Nb8W2Mo(100) surface in No. 12, 11.5 Å film | PBEsol | nearest-neighbor distance averaged over all atoms 2.670 Å | film thickness t from the outermost nuclear positions 10.48 Å | minimum distance between any two atoms 2.544 Å
full-Heusler Sr2AuBi(110) surface, 8.3 Å film | HSE06 | nearest-neighbor distance averaged over all atoms 3.354 Å | film thickness t from the outermost nuclear positions 5.855 Å | minimum distance between any two atoms 3.270 Å
NbMoN(100) surface in No. 129, 6.1 Å film | r2SCAN | nearest-neighbor distance averaged over all atoms 2.084 Å | film thickness t from the outermost nuclear positions 4.631 Å | minimum distance between any two atoms 1.999 Å
Ca4Ag2ZnGa(11-20) surface in No. 166, 10.3 Å film | r2SCAN | nearest-neighbor distance averaged over all atoms 3.038 Å | film thickness t from the outermost nuclear positions 8.100 Å | minimum distance between any two atoms 2.966 Å
AgS2 in No. 69, two-dimensional crystal, 2 layers | r2SCAN+D3(BJ) | nearest-neighbor distance averaged over all atoms 2.200 Å | thickness between the outermost atoms 9.948 Å | average spacing between adjacent layers 6.495 Å
VNICl3 in P-1, sheet, 2 layers | HSE06+D3 | nearest-neighbor distance averaged over all atoms 2.007 Å | thickness between the outermost atoms 13.49 Å | average spacing between adjacent layers 7.764 Å
Ba3FeSb2O6 in P-3m1, (10-10) surface, 10.0 Å film | r2SCAN (remark: not the ground state) | nearest-neighbor distance averaged over all atoms 2.149 Å | film thickness t from the outermost nuclear positions 8.877 Å | minimum distance between any two atoms 1.830 Å
ordered GaAs0.6Sb0.4(100) surface in No. 119, 4.1 Å film | HSE06 | nearest-neighbor distance averaged over all atoms 2.453 Å | film thickness t from the outermost nuclear positions 3.238 Å | minimum distance between any two atoms 2.393 Å